First-principles data

N$_2$NbSc [P6$_3$/mmc] by PBEsol, quasi-harmonic to first order => mean linear thermal expansion at 300 K by PBEsol 5.4 10⁻⁶/K, mean linear thermal expansion from 300 to 1000 K by PBEsol 6.8 10⁻⁶/K, mean Grüneisen parameter at 300 K by PBEsol 1.61
LaMo$_2$Ru$_2$Si$_2$ [Cmmm] by r2SCAN => volume 17.4 Å³/atom
Nb$_6$SbSi [Pm$\bar{3}$] by the learned potential PET-MAD, at its own relaxed structure and not DFT's => volume in a learned potential, at its own relaxed structure 17.66 Å³ per atom, formation energy in a learned potential, at its own relaxed structures -0.364 eV per atom, energy above rivals in a learned potential, at its own relaxed structures 63 meV per atom
BeMn [Pm$\bar{3}$m] by r2SCAN => volume 10.1 Å³/atom